Computed values

HfNiPt2 (space group P4/mmm) | r2SCAN | shortest Hf–Pt distance 2.76 Å | shortest Ni–Pt distance 2.76 Å
Ba2MgIr4Si4 (space group Cmcm, no. 63) | r2SCAN | shortest Ir–Si distance 2.32 Å | shortest Mg–Ir distance 2.82 Å | shortest Ba–Si distance 3.42 Å